{"compound": "tetragonal BaNiSb2V", "space_group": "I-4m2", "method": "r2SCAN+rVV10", "net magnetic moment μ [μ_B/atom]": 0.28}
{"compound": "anti-ThCr2Si2-type BiGd2O2", "system": "uniaxial [001] strain of +0.5%", "method": "r²SCAN", "net magnetic moment μ [μ_B/atom]": 2.80}
{"compound": "rhombohedral Cl6CuSn", "space_group": "R-3", "method": "rev-vdW-DF2+SOC", "net magnetic moment μ [μ_B/atom]": 0.12}
{"compound": "cubic CoMn", "space_group": "Pm-3m", "method": "HSE", "net magnetic moment μ [μ_B/atom]": 2.88}
{"compound": "tetragonal Co4Rh", "space_group": "I4/m", "system": "under biaxial strain of +2% in the (001) plane", "method": "LDA", "net magnetic moment μ [μ_B/atom]": 1.47}
{"compound": "monoclinic HfSe2Te2V", "space_group": "P2/m", "method": "LDA", "net magnetic moment μ [μ_B/atom]": 0.10}
{"compound": "orthorhombic AgCaCoGe2", "space_group": "F222", "method": "HSE", "net magnetic moment μ [μ_B/atom]": 0.40}
{"compound": "triclinic CuF6Sn", "space_group": "P-1", "method": "PBEsol+D3(BJ)", "net magnetic moment μ [μ_B/atom]": 0.12}
{"compound": "Fe3Ge", "space_group": "Pm-3m", "method": "LDA", "net magnetic moment μ [μ_B/atom]": 1.46, "lab value": "saturation moment per atom 1.65 μB (cubic)"}
{"compound": "HfV2N", "space_group": "P4/nmm", "system": "on the lattice of HfTa2N", "method": "r2SCAN+SOC", "remark": "doubtful", "net magnetic moment μ [μ_B/atom]": 0.24}
{"compound": "tetragonal Br2Cl4K2Mn", "space_group": "I4/mmm", "method": "AM05+U+SOC", "net magnetic moment μ [μ_B/atom]": 0.34}
{"compound": "Cs2NaFeCl6 double perovskite", "space_group": "Fm-3m", "system": "+2.25% shear strain between [001] and [110]", "method": "LDA", "net magnetic moment μ [μ_B/atom]": 0.50}
{"compound": "tetragonal Ag2InScTi2", "space_group": "I4mm", "method": "r²SCAN", "net magnetic moment μ [μ_B/atom]": 0.50}
{"compound": "rhombohedral manganese metasilicate", "space_group": "R-3", "system": "under biaxial strain of -0.8% in the (0001) plane", "method": "r2SCAN+rVV10", "net magnetic moment μ [μ_B/atom]": 0.00}
{"compound": "orthorhombic Au5Cr", "space_group": "Cmmm", "system": "under biaxial strain of -1.5% in the (001) plane", "method": "r2SCAN-L", "net magnetic moment μ [μ_B/atom]": 0.00}
{"compound": "tetragonal GaNi2Pd", "space_group": "P4/mmm", "system": "under biaxial strain of -0.8% in the (110) plane", "method": "AM05", "net magnetic moment μ [μ_B/atom]": 0.17}